Calculated properties

Task: estimate the DFT-r2SCAN result for Al4Au3PdLa2 (P-4m2).
Answer: optical dielectric constant (real part, 633 nm) -4.5 and dielectric loss factor ε″ at 633 nm wavelength 12

Q: What does DFT-r2SCAN give for Er2DyLi3S6 (C2/m) (remark: 4f levels left out)?
A: The energy above the ground-state hull is 0.0 meV/atom and the density ρ is 4.90 g/cm^3.

Q: What does r²SCAN+rVV10 give for GdTlNa2I6 (C2)?
A: The theoretical direct gap E_g^dir is 2.46 eV and the theoretical band gap with SOC is 2.08 eV.

Q: What does DFT-r2SCAN give for PuOF (P4/nmm)?
A: The electron effective mass m* is 8.00 m_0.

Task: estimate the DFT-r2SCAN result for Zn3Ca2Ge (Fmmm).
Answer: interband part of Im ε(ω) at a photon energy of 3 eV 9.5 and interband part of Im ε(ω) at a photon energy of 5 eV 5.4

Task: estimate the DFT-HSE06 result for CsRbV2Br8 (R-3).
Answer: theoretical direct gap E_g^dir 3.24 eV

Task: estimate the DFT-r2SCAN result for MgBiO2F (P4mm).
Answer: NN Mg–F separation 1.90 Å, NN Mg–O separation 2.02 Å and NN Bi–O separation 2.23 Å

Task: estimate the DFT-r2SCAN result for Ga3Ir2RhMg3 (P-62m).
Answer: average QTAIM atomic volume of Mg 5.3 Å3, average QTAIM atomic volume of Rh 21.5 Å3, average QTAIM atomic volume of Ir 27.1 Å3 and average QTAIM atomic volume of Ga 15.8 Å3

Q: What does r²SCAN+U give for AcCo3K2F12 (R-3)?
A: The average QTAIM atomic volume of K is 22.1 Å3, the average QTAIM atomic volume of Co is 8.4 Å3, the average QTAIM atomic volume of Ac is 19.5 Å3 and the average QTAIM atomic volume of F is 15.0 Å3.

Task: estimate the DFT-r2SCAN result for Rh5Zr3Si2 (P4/mbm).
Answer: NN Rh–Si separation 2.43 Å, NN Zr–Si separation 2.69 Å and NN Zr–Rh separation 2.77 Å

Q: What does DFT-r2SCAN give for NpCa2O5 (C2/c)?
A: The saturation magnetic polarisation J_s is 0.097 T.

Q: What does DFT-r2SCAN give for ZnCrTeO6 (P-31c)?
A: The magnetic moment at the Cr site is 1.67 Bohr magnetons.

Task: estimate the DFT-r2SCAN result for GaNiEr3S7 (P6_3).
Answer: NN Ga–S separation 2.24 Å, NN Ni–S separation 2.42 Å and NN Er–S separation 2.72 Å

Task: estimate the DFT-r2SCAN result for Ga3Rh4Fe (P4/mmm).
Answer: average QTAIM atomic volume of Fe 10.0 Å3, average QTAIM atomic volume of Rh 16.3 Å3 and average QTAIM atomic volume of Ga 10.8 Å3

Q: What does DFT-r2SCAN give for BiIn6Mg (C2/m)?
A: The DOS at the Fermi level (SOC included) is 0.40 per eV per atom.

Q: What does DFT-r2SCAN give for AlAuZr (P6_3mc)?
A: The bulk modulus B_0 is 126 GPa.